Simulation summary

MgI2/SiH vdW heterojunction by r²SCAN+rVV10 => interlayer binding energy 7.02 meV/Å^2, separation between the two sheets 2.92 Å, interface dipole barrier -0.0344 eV
Pnma Ni2Si(101) on Pmmm KAuO2(011) by r²SCAN+rVV10 => closest atomic contact across the interface 1.62 Å, potential step due to the interface dipole 0.434 eV
ZrSSe/MoTe2 vdW heterojunction by r²SCAN+rVV10 with HSE06 band edges (remark: unreliable, as it has next to no gap; this method failed a lab check: barrier for holes) => valence band discontinuity ΔEv (positive if higher in the bottom layer) 1.10 eV
Pd6Au5As (space group Immm) by r²SCAN => volumetric mass density 14.54 g cm⁻³, energy above the lowest-energy combination of other phases 2 meV atom⁻¹, energy of cohesion 3.89 eV/atom, total density of states (TDOS) at EF 0.28 per eV per atom
Fm-3m LaTe(100) on Pm-3m MgPd(110) by r²SCAN+rVV10 => work of separation per unit area 1.50 J/m2, closest atomic contact across the interface 2.81 Å, work function difference (film minus the substrate) -1.35 eV
P6_3/mmc PtSb(10-11) on Fm-3m LaBi(100) by r²SCAN+rVV10 => work of separation per unit area 1.59 J/m2, closest atomic contact across the interface 2.70 Å, work function difference (film minus the substrate) 1.17 eV
R-3m KSmS2(10-11) on I-42d CuGaS2(110) by r²SCAN+rVV10 => work of separation per unit area 0.360 J/m2, closest atomic contact across the interface 2.30 Å, potential step due to the interface dipole -1.53 eV
P-31m PbSb2O6(11-20) on I-42d CuGaS2(103) by r²SCAN+rVV10 => work of separation per unit area 1.32 J/m2, closest atomic contact across the interface 1.70 Å, potential step due to the interface dipole -1.14 eV